We ran DFT-r2SCAN on tetragonal La<sub>6</sub>GaSn in P4/mmm, No. 123 and found that its slope of ln(magnetic moment) vs. ln(volume) is 8.17 and its bulk modulus is 41.9 GPa.
When tetragonal Y<sub>2</sub>Sc<sub>2</sub>Sn<sub>2</sub>N in I4/mmm, No. 139 is calculated with DFT-r2SCAN, the slope of ln(magnetic moment) vs. ln(volume) is 0.38 and the bulk modulus is 85.9 GPa.